Within GGA-PBEsol, a neutral lithium vacancy (VLi) in Nb2LiNaO6 (R3) (40 atoms per supercell, pure elements as reference) is found to have a formation enthalpy of 4.96 eV.